Calculated properties

* 1T-TiS2 (space group P-3m1), neutral Ti vacancy, 27-atom cell: DFT-r2SCAN (remark: doubtful: the average over energy may be far from the value at the Fermi level itself, and can even change the other way) density of states within about 0.4 eV of the Fermi energy 0.067 states/eV per atom
* β-HGaO2, Ge substituting for Ga, 1-in-8 replacement: DFT (LDA) (remark: doubtful: it includes the strain energy of another functional's geometry) substitution energy E_sub 2.79 eV
* (110)-oriented zinc-blende indium(III) arsenide surface (space group F-43m), t_film = 8.8 Å: RPBE calculated minimum direct band gap 0.835 eV [observed: bulk InAs (zinc blende, F-43m): band gap 0.36 eV]
* ilmenite-type zinc metagermanate (space group R-3), Ga substituting for Ge, doped with 25% gallium: DFT-PBE cell parameter a 5.071 Å, unit cell dimension c 14.01 Å, mean dopant–neighbour distance over the 6 closest atoms 2.005 Å, ΔV_atom/V_atom 0.476 %
* (0001)-oriented hcp elemental silver surface (space group P63/mmc), t_film = 9.7 Å: DFT-PBE E_vac − EF 4.46 eV [observed: Ag (phase not stated): work function 4.64 eV (one particular crystal face)]
* ZrTiH2 (space group Pmmm), neutral Ti vacancy, 32-atom cell, from the pure elements: DFT-PBEsol E_f 2.76 eV
* Sn2GeSi5 (space group R3m), Ga substituting for Si (next to 4 Sn), doped with 20% gallium: DFT-PBEsol cell parameter a 3.998 Å, unit cell dimension c 41.28 Å, mean dopant–neighbour distance over the 4 closest atoms 2.623 Å, ΔV_atom/V_atom 0.486 %
* (110)-oriented zinc-blende indium(III) antimonide surface, t_film = 4.6 Å: HSE06+D3(BJ) electron affinity 3.42 eV [observed: electron affinity 4.59 eV (single crystal, (110) face, photoelectric threshold minus gap)]